Relaxed structures from a DFT study of Cd on Si's site at the 90° Shockley partial in Si (Fd-3m)

They can include metastable forms and reference structures, such as a clean host or a free molecule. Learned potentials proposed many of the starting structures, and made any amorphous part.

The defect in the dipole's cell (CdSi575), relaxed in r2SCAN:
576
Lattice="18.8602 -18.9094 0.0129 21.0645 18.9094 -0.0214 0 0 15.3992" pbc="T T T"
Si 19.651 -16.151 0.015
Si 21.837 -15.346 0.016
Si 21.74 -12.988 0.011
Si 17.286 -12.21 0.008
Si 23.924 -12.155 0.011
Si 17.258 -9.845 0.008
Si 23.901 -9.813 0.009
Si 19.485 -9.055 0.008
Si 19.517 -6.695 0.01
Si 26.131 -6.687 0.004
Si 8.26 -5.891 0.004
Si 15.063 -5.909 0.002
Si 21.746 -5.901 0.01
Si 28.343 -5.916 0.028
Si 34.841 -3.659 0.007
Si 28.39 -3.568 0.038
Si 15.164 -3.54 0.003
Si 21.85 -3.542 0.012
Si 3.687 -2.756 0.017
Si 17.437 -2.762 0.005
Si 24.083 -2.747 0.008
Si 17.733 -0.411 0.014
Si 1.094 0.396 0.03
Si 19.97 0.395 -0.002
Si 20.243 2.746 0.007
Si 26.911 2.714 0.025
Si 34.063 2.665 0.017
Si 7.342 2.792 0
Si 13.738 2.895 0.017
Si 22.488 3.544 0.009
Si 36.258 3.531 0.007
Si 15.945 3.606 0.008
Si 29.317 5.793 0.02
Si 16.009 5.942 0.011
Si 22.604 5.903 0.005
Si 18.22 6.707 0.005
Si 24.847 6.681 0.006
Si 24.885 9.046 0.002
Si 11.642 9.072 -0.007
Si 18.247 9.053 0.008
Si 13.848 9.833 0.027
Si 20.455 9.846 0
Si 27.121 9.829 0.009
Si 20.427 12.2 -0.001
Si 27.101 12.203 -0.003
Si 16.036 12.921 -0.002
Si 22.635 12.994 -0.006
Si 22.545 15.352 -0.007
Si 18.133 16.119 -0.003
Si 3.358 -0.397 0.079
Si 7.634 0.428 0.069
Si 29.166 3.408 0.134
Si 13.831 12.168 0.062
Si 30.609 -2.849 0.169
Si 13.346 0.612 0.263
Si 31.196 -0.622 0.746
Si 11.133 0.617 1.254
Si 33.397 -0.632 1.705
Si 11.72 -3.434 1.802
Si 10.575 2.869 1.758
Si 16.349 -16.153 1.945
Si 18.543 -15.345 1.944
Si 18.422 -12.99 1.932
Si 25.025 -12.955 1.922
Si 13.888 -12.271 1.927
Si 20.63 -12.197 1.933
Si 13.887 -9.878 1.922
Si 20.597 -9.841 1.931
Si 27.186 -9.812 1.909
Si 9.425 -9.064 1.929
Si 16.127 -9.072 1.934
Si 29.404 -9.086 1.93
Si 22.805 -9.039 1.934
Si 29.401 -6.766 1.938
Si 9.435 -6.654 1.921
Si 16.163 -6.695 1.938
Si 22.835 -6.689 1.934
Si 18.41 -5.912 1.937
Si 25.05 -5.903 1.93
Si 11.685 -5.837 1.863
Si 25.14 -3.552 1.933
Si 4.839 -3.534 1.946
Si 18.514 -3.548 1.942
Si 33.773 -2.924 1.946
Si 20.764 -2.754 1.934
Si 14.055 -2.707 1.907
Si 21.033 -0.402 1.92
Si 27.611 -0.424 1.896
Si 23.298 0.392 1.877
Si 37.737 0.398 1.929
Si 23.56 2.744 1.945
Si 4.082 2.763 1.931
Si 16.955 2.755 1.938
Si 32.712 3.363 1.9
Si 19.179 3.544 1.936
Si 6.231 3.612 1.903
Si 12.706 3.733 1.921
Si 32.712 5.776 1.906
Si 19.288 5.899 1.931
Si 25.962 5.871 1.926
Si 12.729 6.041 1.932
Si 14.943 6.742 1.936
Si 21.51 6.697 1.929
Si 8.341 6.774 1.863
Si 28.253 9.029 1.934
Si 14.95 9.071 1.949
Si 21.551 9.056 1.928
Si 17.154 9.84 1.934
Si 23.775 9.847 1.924
Si 17.126 12.18 1.938
Si 23.756 12.211 1.923
Si 19.317 12.982 1.927
Si 25.98 13.01 1.922
Si 19.229 15.33 1.925
Si 21.411 16.141 1.918
Si 21.103 18.499 1.931
Si 31.596 -6.007 2.026
Si 27.357 -2.779 1.967
Si 7.062 -2.708 1.953
Si 14.525 -0.377 2.009
Si 4.488 0.416 1.998
Si 16.742 0.398 1.962
Si 30.338 2.653 2.029
Si 25.828 3.498 1.954
Si 28.227 6.632 1.951
Si 31.586 -3.68 2.106
Si 6.799 -0.34 2.104
Si 29.806 0.344 2.346
Si 11.233 -0.345 3.46
Si 10.661 -2.654 3.749
Si 34.28 0.334 3.704
Si 9.469 3.688 3.693
Si 15.063 -13.019 3.848
Si 26.089 -9.063 3.842
Si 12.772 -9.043 3.839
Si 12.791 -6.642 3.819
Si 8.315 -3.395 3.849
Si 24.29 -0.402 3.83
Si 36.587 -0.422 3.796
Si 1.118 0.406 3.849
Si 26.509 0.372 3.787
Si 33.981 2.698 3.806
Si 13.676 2.783 3.827
Si 36.21 3.525 3.824
Si 9.448 6.013 3.765
Si 31.6 6.619 3.839
Si 24.858 6.69 3.846
Si 24.902 9.065 3.845
Si 27.142 9.866 3.848
Si 27.145 12.256 3.842
Si 22.623 12.986 3.845
Si 22.529 15.342 3.842
Si 18.12 16.14 3.844
Si 19.66 -16.146 3.869
Si 21.843 -15.34 3.869
Si 21.735 -12.99 3.859
Si 17.286 -12.218 3.855
Si 23.927 -12.19 3.856
Si 10.543 -9.885 3.852
Si 17.261 -9.853 3.854
Si 23.89 -9.847 3.856
Si 19.486 -9.062 3.856
Si 19.52 -6.702 3.856
Si 26.094 -6.735 3.854
Si 28.309 -6.031 3.861
Si 15.052 -5.877 3.861
Si 21.745 -5.904 3.858
Si 8.324 -5.812 3.855
Si 28.334 -3.724 3.872
Si 34.833 -3.625 3.898
Si 15.125 -3.499 3.869
Si 21.848 -3.549 3.855
Si 3.662 -2.762 3.861
Si 24.075 -2.756 3.854
Si 17.418 -2.747 3.868
Si 3.347 -0.403 3.869
Si 17.714 -0.396 3.925
Si 13.427 0.423 3.901
Si 19.983 0.394 3.879
Si 20.24 2.747 3.866
Si 26.963 2.702 3.879
Si 7.298 2.895 3.854
Si 22.48 3.544 3.864
Si 15.89 3.555 3.857
Si 29.342 5.815 3.899
Si 15.983 5.908 3.861
Si 22.612 5.906 3.851
Si 18.199 6.685 3.854
Si 11.639 6.779 3.854
Si 18.235 9.034 3.854
Si 11.636 9.1 3.862
Si 13.854 9.822 3.882
Si 20.442 9.837 3.852
Si 13.842 12.145 3.918
Si 20.418 12.191 3.851
Si 16.027 12.945 3.872
Si 30.468 -2.862 4.04
Si 29.31 3.413 3.984
Si 7.709 0.605 4.12
Si 29.906 -0.613 4.552
Si 9.91 0.608 5.122
Si 27.69 -0.606 5.539
Si 10.443 2.854 5.627
Si 11.71 -3.441 5.736
Si 33.42 -0.434 5.726
Si 37.714 0.393 5.71
Si 8.356 6.755 5.715
Si 21.117 18.509 5.744
Si 16.302 -16.159 5.777
Si 18.512 -15.358 5.786
Si 18.414 -12.999 5.784
Si 25.024 -12.94 5.795
Si 13.938 -12.214 5.774
Si 20.623 -12.207 5.785
Si 20.587 -9.851 5.784
Si 13.913 -9.838 5.763
Si 27.194 -9.821 5.763
Si 9.426 -9.055 5.779
Si 16.148 -9.053 5.777
Si 22.795 -9.056 5.78
Si 29.399 -9.057 5.799
Si 9.434 -6.653 5.779
Si 16.18 -6.685 5.776
Si 22.818 -6.71 5.784
Si 29.398 -6.735 5.809
Si 18.425 -5.907 5.781
Si 25.028 -5.937 5.78
Si 11.681 -5.839 5.758
Si 25.091 -3.602 5.784
Si 4.824 -3.544 5.775
Si 18.531 -3.548 5.781
Si 27.3 -2.889 5.778
Si 20.782 -2.751 5.783
Si 33.711 -2.796 5.791
Si 7.036 -2.711 5.767
Si 14.016 -2.7 5.817
Si 21.061 -0.402 5.795
Si 4.33 0.409 5.82
Si 16.58 0.404 5.848
Si 23.299 0.405 5.779
Si 16.932 2.749 5.788
Si 4.093 2.774 5.778
Si 23.581 2.755 5.783
Si 19.16 3.538 5.782
Si 25.856 3.53 5.782
Si 32.857 3.502 5.768
Si 6.245 3.635 5.798
Si 12.654 3.587 5.755
Si 12.697 5.934 5.765
Si 19.282 5.896 5.778
Si 25.961 5.897 5.775
Si 32.78 5.874 5.761
Si 14.909 6.7 5.787
Si 21.507 6.691 5.773
Si 28.219 6.668 5.791
Si 14.933 9.041 5.804
Si 21.549 9.05 5.773
Si 28.251 9.053 5.775
Si 17.144 9.811 5.781
Si 23.772 9.841 5.768
Si 17.127 12.15 5.779
Si 23.751 12.204 5.765
Si 19.31 12.984 5.773
Si 25.97 13.005 5.76
Si 19.226 15.341 5.769
Si 21.413 16.146 5.767
Si 31.603 -5.993 5.852
Si 31.582 -3.671 5.912
Si 6.536 -0.376 5.88
Si 14.259 -0.337 5.948
Si 30.629 2.682 5.873
Si 31.235 0.379 6.188
Si 9.818 -0.374 7.307
Si 10.412 -2.684 7.594
Si 24.453 -0.404 7.649
Si 26.776 0.344 7.554
Si 34.528 0.369 7.608
Si 9.465 3.68 7.587
Si 9.439 6.004 7.643
Si 19.66 -16.149 7.705
Si 21.843 -15.344 7.711
Si 15.072 -13.002 7.705
Si 21.741 -12.987 7.71
Si 17.293 -12.205 7.71
Si 23.925 -12.155 7.711
Si 10.546 -9.871 7.707
Si 17.262 -9.839 7.708
Si 23.9 -9.813 7.709
Si 12.783 -9.06 7.691
Si 19.488 -9.052 7.71
Si 26.107 -9.029 7.688
Si 12.814 -6.673 7.67
Si 19.521 -6.691 7.712
Si 26.13 -6.689 7.705
Si 8.262 -5.888 7.704
Si 15.069 -5.901 7.703
Si 21.749 -5.898 7.711
Si 28.343 -5.918 7.73
Si 28.39 -3.573 7.741
Si 34.818 -3.639 7.687
Si 8.191 -3.513 7.696
Si 15.167 -3.534 7.703
Si 21.855 -3.54 7.713
Si 3.689 -2.755 7.716
Si 17.44 -2.758 7.706
Si 24.09 -2.746 7.707
Si 17.734 -0.409 7.715
Si 36.737 -0.416 7.663
Si 1.099 0.398 7.726
Si 19.972 0.396 7.698
Si 20.237 2.746 7.703
Si 27.011 2.706 7.666
Si 34.015 2.703 7.702
Si 7.343 2.792 7.7
Si 13.734 2.895 7.719
Si 29.327 3.441 7.711
Si 22.479 3.547 7.698
Si 36.23 3.542 7.695
Si 15.94 3.607 7.711
Si 29.349 5.839 7.701
Si 16.007 5.942 7.712
Si 22.601 5.905 7.698
Si 31.604 6.637 7.685
Si 11.642 6.748 7.686
Si 18.218 6.707 7.705
Si 24.843 6.688 7.695
Si 11.641 9.072 7.697
Si 18.247 9.052 7.707
Si 24.884 9.054 7.694
Si 13.846 9.834 7.731
Si 20.453 9.848 7.699
Si 27.114 9.854 7.689
Si 20.427 12.202 7.696
Si 27.098 12.221 7.687
Si 16.026 12.936 7.692
Si 22.634 12.996 7.693
Si 22.547 15.354 7.69
Si 18.114 16.13 7.69
Si 3.361 -0.396 7.778
Si 7.635 0.429 7.769
Si 13.827 12.168 7.766
Si 30.603 -2.835 7.872
Si 13.345 0.612 7.964
Si 31.142 -0.589 8.384
Si 11.133 0.617 8.956
Si 33.357 -0.617 9.366
Si 11.721 -3.43 9.504
Si 10.574 2.869 9.46
Si 16.364 -16.153 9.612
Si 18.554 -15.344 9.628
Si 18.426 -12.989 9.632
Si 25.026 -12.953 9.622
Si 13.893 -12.265 9.628
Si 20.632 -12.194 9.634
Si 13.89 -9.872 9.623
Si 20.6 -9.838 9.632
Si 27.188 -9.808 9.61
Si 9.428 -9.05 9.635
Si 16.13 -9.068 9.635
Si 29.404 -9.08 9.633
Si 22.808 -9.035 9.635
Si 29.403 -6.756 9.643
Si 16.166 -6.691 9.639
Si 22.838 -6.685 9.635
Si 9.437 -6.645 9.626
Si 18.413 -5.909 9.637
Si 25.054 -5.897 9.631
Si 11.687 -5.831 9.566
Si 4.84 -3.534 9.646
Si 18.518 -3.545 9.642
Si 25.146 -3.545 9.636
Si 33.762 -2.906 9.631
Si 20.769 -2.751 9.634
Si 14.056 -2.705 9.608
Si 21.044 -0.4 9.618
Si 27.62 -0.41 9.602
Si 23.315 0.395 9.571
Si 37.733 0.396 9.607
Si 23.583 2.747 9.606
Si 4.083 2.763 9.63
Si 16.955 2.755 9.638
Si 32.725 3.377 9.617
Si 19.18 3.544 9.634
Si 25.861 3.509 9.592
Si 6.232 3.613 9.603
Si 12.705 3.732 9.624
Si 32.716 5.791 9.608
Si 19.289 5.899 9.63
Si 25.965 5.885 9.605
Si 12.729 6.041 9.633
Si 14.943 6.742 9.637
Si 21.512 6.697 9.626
Si 28.214 6.69 9.607
Si 8.342 6.777 9.564
Si 14.951 9.07 9.649
Si 21.552 9.056 9.625
Si 28.247 9.067 9.605
Si 17.153 9.842 9.63
Si 23.776 9.848 9.621
Si 17.125 12.182 9.626
Si 23.757 12.212 9.62
Si 19.316 12.983 9.621
Si 25.98 13.01 9.621
Si 19.227 15.332 9.61
Si 21.41 16.14 9.613
Si 21.1 18.498 9.621
Si 31.595 -5.993 9.731
Si 27.363 -2.765 9.665
Si 7.064 -2.708 9.653
Si 14.526 -0.376 9.71
Si 4.489 0.416 9.698
Si 16.742 0.399 9.662
Si 30.349 2.686 9.698
Si 31.578 -3.663 9.809
Si 6.8 -0.34 9.804
Si 29.812 0.381 10.04
Si 11.232 -0.345 11.162
Si 34.297 0.3 11.373
Si 9.467 3.688 11.395
Si 15.062 -13.029 11.545
Si 12.768 -9.048 11.541
Si 26.099 -9.046 11.542
Si 12.79 -6.645 11.522
Si 10.66 -2.653 11.451
Si 24.305 -0.391 11.532
Si 36.601 -0.435 11.479
Si 1.116 0.404 11.542
Si 26.524 0.399 11.49
Si 26.93 2.745 11.542
Si 34.066 2.667 11.458
Si 13.678 2.783 11.528
Si 22.504 3.542 11.544
Si 36.268 3.519 11.501
Si 29.199 3.553 11.529
Si 22.617 5.905 11.545
Si 29.296 5.895 11.542
Si 9.448 6.014 11.465
Si 31.584 6.603 11.538
Si 24.861 6.688 11.538
Si 24.903 9.063 11.541
Si 27.144 9.861 11.546
Si 20.419 12.19 11.547
Si 27.145 12.252 11.543
Si 22.625 12.984 11.544
Si 22.528 15.34 11.538
Si 18.132 16.131 11.536
Si 19.66 -16.146 11.562
Si 21.843 -15.338 11.566
Si 21.739 -12.986 11.559
Si 17.286 -12.219 11.556
Si 23.931 -12.183 11.556
Si 10.543 -9.894 11.558
Si 17.26 -9.855 11.555
Si 23.898 -9.837 11.556
Si 19.486 -9.061 11.557
Si 19.521 -6.701 11.557
Si 26.109 -6.712 11.556
Si 28.327 -5.993 11.565
Si 15.051 -5.879 11.562
Si 21.746 -5.9 11.558
Si 8.323 -5.811 11.559
Si 28.358 -3.671 11.58
Si 34.843 -3.632 11.572
Si 15.126 -3.5 11.569
Si 21.852 -3.545 11.556
Si 8.314 -3.395 11.551
Si 3.663 -2.766 11.561
Si 17.418 -2.747 11.567
Si 24.079 -2.746 11.554
Si 3.345 -0.405 11.567
Si 17.718 -0.396 11.623
Si 13.427 0.424 11.601
Si 19.988 0.394 11.575
Si 20.257 2.747 11.556
Si 7.296 2.895 11.555
Si 15.893 3.554 11.558
Si 15.986 5.907 11.561
Si 18.202 6.685 11.553
Si 11.639 6.78 11.554
Si 18.237 9.035 11.551
Si 11.637 9.101 11.562
Si 13.855 9.823 11.581
Si 20.445 9.835 11.551
Si 13.845 12.147 11.614
Si 16.032 12.94 11.562
Si 30.499 -2.796 11.75
Si 7.707 0.605 11.821
Si 29.956 -0.494 12.298
Si 9.909 0.608 12.823
Si 27.715 -0.548 13.261
Si 10.443 2.854 13.327
Si 11.709 -3.444 13.436
Si 33.519 -0.5 13.427
Si 37.717 0.383 13.405
Si 33.002 3.345 13.423
Si 8.356 6.758 13.414
Si 21.12 18.506 13.441
Si 16.315 -16.168 13.477
Si 18.521 -15.361 13.486
Si 18.414 -13.002 13.484
Si 25.024 -12.938 13.495
Si 13.901 -12.273 13.47
Si 20.623 -12.206 13.485
Si 13.891 -9.876 13.462
Si 20.59 -9.849 13.484
Si 27.196 -9.817 13.462
Si 9.422 -9.066 13.481
Si 16.133 -9.076 13.477
Si 22.799 -9.051 13.48
Si 29.401 -9.052 13.496
Si 9.432 -6.661 13.48
Si 16.17 -6.701 13.475
Si 22.823 -6.703 13.483
Si 29.403 -6.726 13.508
Si 31.608 -5.986 13.546
Si 18.417 -5.916 13.48
Si 25.035 -5.922 13.48
Si 11.678 -5.844 13.459
Si 4.823 -3.551 13.477
Si 18.526 -3.555 13.48
Si 25.103 -3.582 13.485
Si 33.756 -2.85 13.496
Si 20.777 -2.754 13.482
Si 27.312 -2.843 13.482
Si 7.032 -2.711 13.467
Si 14.015 -2.702 13.517
Si 21.058 -0.403 13.493
Si 4.326 0.409 13.519
Si 16.582 0.404 13.546
Si 23.296 0.405 13.477
Si 16.943 2.748 13.485
Cd 30.476 2.66 13.507
Si 4.086 2.774 13.48
Si 23.577 2.757 13.481
Si 19.176 3.537 13.477
Si 25.844 3.535 13.481
Si 6.24 3.635 13.499
Si 12.654 3.587 13.455
Si 32.726 5.758 13.454
Si 12.699 5.933 13.463
Si 19.287 5.896 13.477
Si 25.952 5.899 13.476
Si 14.911 6.699 13.486
Si 21.514 6.687 13.473
Si 28.21 6.659 13.498
Si 14.935 9.04 13.502
Si 21.552 9.047 13.473
Si 28.246 9.043 13.481
Si 17.146 9.81 13.478
Si 23.777 9.834 13.469
Si 17.13 12.149 13.475
Si 23.752 12.199 13.466
Si 19.315 12.979 13.472
Si 25.972 12.994 13.466
Si 19.232 15.334 13.467
Si 21.416 16.143 13.465
Si 31.598 -3.656 13.607
Si 6.532 -0.375 13.58
Si 14.261 -0.338 13.647
Si 31.423 0.303 13.987
Si 9.816 -0.375 15.006
Si 10.41 -2.686 15.293
Si 34.573 0.335 15.335
Si 26.744 0.355 15.271
Si 9.464 3.68 15.285
Si 9.44 6.004 15.341
Si 15.064 -13.017 15.404
Si 10.538 -9.91 15.399
Si 12.771 -9.081 15.388
Si 26.108 -9.028 15.387
Si 12.808 -6.688 15.368
Si 8.188 -3.516 15.394
Si 24.434 -0.406 15.354
Si 36.774 -0.429 15.376
Si 31.578 6.58 15.381
Si 11.643 6.748 15.383
